When monoclinic PdPtHgTe$_3$ in C2/m, no. 12 is calculated with GGA-PBEsol, the density of states within about 0.4 eV of the Fermi level is 0.294 states/eV per atom and the energy of mixing from Pt2HgTe3 and Pd2HgTe3 in the P-3m1 structure is 2.837 meV/atom.
When $\mathrm{Se_{S}}$ in vaesite (NiS$_2$) (doped with 12.5% selenium) is calculated with GGA-PBEsol, the density of states within about 0.4 eV of the Fermi level is 0.707 states/eV per atom.
We ran r²SCAN on rhombohedral Au$_2$In$_3$Sn in R$\bar{3}$m, no. 166 and found that its density of states within about 0.4 eV of the Fermi level is 0.303 states/eV per atom.
We ran GGA-PBE on $\mathrm{Hf_{Zr}}$ in orthorhombic ZrS in Pmmn, no. 59 (6.25% Hf-doped, under +1% (100) epitaxial strain) and found that its density of states within about 0.4 eV of the Fermi level is 0.615 states/eV per atom.
We ran GGA-PBE on rhombohedral Hf$_2$CN in R$\bar{3}$m, no. 166 and found that its density of states within about 0.4 eV of the Fermi level is 0.233 states/eV per atom.
When trigonal Ti$_2$NbCN$_2$ in P3m1, no. 156 is calculated with LAK, the density of states within about 0.4 eV of the Fermi level is 0.383 states/eV per atom.
When $\mathrm{H_{i}}$ (q = 0) in hexagonal NbMo$_3$S$_8$ in P$\bar{6}$m2, no. 187 (simulation box of 36 atoms) is calculated with optB88-vdW, the density of states within about 0.4 eV of the Fermi level is 0.307 states/eV per atom.
When $\mathrm{Si_{C}}$ in Ti$_2$CGe MAX phase in P6$_3$/mmc, no. 194 (doped with 12.5% silicon) is calculated with optB86b-vdW, the density of states within about 0.4 eV of the Fermi level is 0.441 states/eV per atom.
When LaB3C3 in R3m is calculated with optB88-vdW, the density of states within about 0.4 eV of the Fermi level is 0.186 states/eV per atom.
When CePrH6 in P4/mmm is calculated with GGA-PBE (remark: doubtful), the density of states within about 0.4 eV of the Fermi level is 1.163 states/eV per atom and the spin polarisation near the Fermi level is 94.59 %.
We ran LDA on monoclinic Ta$_{10}$NbV in C2/m, no. 12 and found that its density of states within about 0.4 eV of the Fermi level is 1.341 states/eV per atom.
We ran GGA-PBE on $\mathrm{V_{Nb}}$ (q = 0) in rhombohedral HfNbCN in R3m, no. 160 (simulation box of 28 atoms) and found that its density of states within about 0.4 eV of the Fermi level is 0.264 states/eV per atom.